DFT results

Task: estimate the MGGAC result for VNi2Zn (P4/mmm).
Answer: electronic density of states near the Fermi level (within about 0.4 eV) 0.674 states/eV per atom

Task: estimate the r2SCAN+D3(BJ)-ATM result for neutral O in an interstitial position (O_i) in Ca2YCu2 (P4/mbm, No. 127) (30-atom cell).
Answer: electronic density of states near the Fermi level (within about 0.4 eV) 0.639 states/eV per atom

Task: estimate the AM05 result for HfTaFe2Ga10 (I4/mmm, No. 139).
Answer: electronic density of states near the Fermi level (within about 0.4 eV) 0.441 states/eV per atom

Q: What does OFR2 give for 2H-gold (remark: doubtful)?
A: The electronic density of states near the Fermi level (within about 0.4 eV) is 0.319 states/eV per atom.

Task: estimate the HSE result for Sc3RhCu2 (P-3m1, No. 164).
Answer: electronic density of states near the Fermi level (within about 0.4 eV) 0.526 states/eV per atom

Q: What does r2SCAN+rVV10 give for PdCuZn2 (P4/mmm, No. 123)?
A: The electronic density of states near the Fermi level (within about 0.4 eV) is 0.314 states/eV per atom.

Task: estimate the OFR2 result for a neutral vacancy on the Ge sublattice (v_Ge) in V7Ge (I4/mmm, No. 139) (32-atom cell).
Answer: electronic density of states near the Fermi level (within about 0.4 eV) 1.293 states/eV per atom

Q: What does r²SCAN give for a neutral vacancy on the Zr sublattice (V_Zr) (next to 3 C and 3 N) in Hf3Zr2C2N3 (Cm, No. 8) (30-atom cell)?
A: The electronic density of states near the Fermi level (within about 0.4 eV) is 0.203 states/eV per atom.